* CH3OH on Rh(100): rev-vdW-DF2 zero-point energy change on adsorption 0.04 eV, net Bader charge on the adsorbate 0.06 e, work function change on adsorption (one adsorbate per 1.16 nm²) -0.66 eV, highest harmonic wavenumber of the adsorbate 3522 cm-1
* gaseous InCl2(dmp), name: dichloro(3-dimethylaminopropyl)indium: binary-encounter-Bethe (BEB) theory on Hartree-Fock orbitals with an ωB97M-V threshold (remark: this method missed its lab check) peak total electron-impact ionization cross section 24.2 Å²
* cubic Mo (space group #229), Ru-Cl complex formed by replacing two Mo atoms with one Ru and one Cl, 108-site supercell, 3.04 Å apart on lattice sites 2.73 Å apart, no shared host neighbours: DFT-r2SCAN (remark: this method missed its lab check on indium's pairs in Cu and Ag) binding energy (positive if they attract) 0.347 eV
* interstitial C near the interface of SiO2 on the polar faces of 4H-SiC (model 3), 1.9 Å into the 4H-SiC from interface 1, the Si face, (0001), of 4H-SiC against SiO2, bonded to 1 C + 2 Si at charge +2, bonded to 4 Si at charge -2: DFT-HSE06 (remark: one site in one model; its depth differs with its charge) net spin moment (charge state +2) 0.00 μB, length of the C atom's shortest bond, to C (charge state +2) 1.253 Å, intrinsic atomic orbital (IAO) charge of the C atom (charge state +2) -0.27 e
* amorphous indium gallium zinc oxide with an atomic ratio of In:Ga:Zn = 3:1:1, In atom (bonded to 5 O; 3.31 Å from the defect) at interstitial H (charge +1; as a hydroxyl; nearest metals In at 2.3 Å, In at 2.6 Å, In at 2.7 Å, In at 2.9 Å and In at 3.3 Å): HSE06 on r2SCAN geometries (remark: such values missed their lab check, which had only other elements; a learned potential made the glass; includes a lasting rearrangement of the glass) quadrupole coupling C_Q of ¹¹⁵In 346 MHz
* amorphous indium gallium zinc oxide with an atomic ratio of In:Ga:Zn = 1:2:1, Ga atom (bonded to 5 O; 3.01 Å from the defect) at an O vacancy with one H 2.3 Å away (charge -1; as H on metal; the missing O was bonded to 1 In, 2 Ga and 1 Zn; the metals nearest to the vacant site are Ga at 1.6 Å, In at 1.7 Å, Ga at 2.5 Å, Zn at 2.6 Å and In at 3.7 Å): LAK on r2SCAN geometries (remark: such values missed their lab check; a learned potential made the glass; metals trap two of the electrons, and in HSE06 such forms are almost never as stable as charge +1) quadrupole coupling C_Q of ⁷¹Ga -13.0 MHz
* amorphous indium gallium zinc oxide with an atomic ratio of In:Ga:Zn = 2:3:1, Zn atom (bonded to 4 O; 3.05 Å from the defect) at an O vacancy holding two H (charge +2; as one H on metal and a hydroxyl; the missing O was bonded to 2 In and 1 Ga; nearest metals Ga at 1.8 Å, In at 2.1 Å, In at 2.5 Å, Ga at 2.9 Å and Zn at 3.1 Å): DFT-r2SCAN (remark: not checked against measurements; a learned potential made the glass; without the cell's charged background, about 0.2 eV higher per unit of positive charge; with the core hole its sign may differ) initial-state Zn 1s binding-energy shift (relative to its element's mean in the defect-free film) 0.39 eV, initial-state Zn 1s binding-energy shift (relative to the same atom without the defect) 0.26 eV
* reaction Ni(CH3C(O)CHC(CH2)O)(acac)* → Ni(acac)* + CH3C(O)CHC(CH2)O* on Ni/Si-terminated NiSi(010) (axes b < a < c), acac: acetylacetonate: harmonic transition-state theory on optB88-vdW//rev-vdW-DF2 (remark: the same calculation in rev-vdW-DF2 missed its lab check on barriers; the surface itself rearranges; a lower path, on which other bonds change too, may exist) log10 of the forward rate constant in s⁻¹ (200 °C) 8.5, log10 of the forward rate constant in s⁻¹ (300 °C) 9.2, log10 of the forward rate constant in s⁻¹ (400 °C) 9.7, log10 of the backward rate constant in s⁻¹ (300 °C, per site at unit coverages) 6.2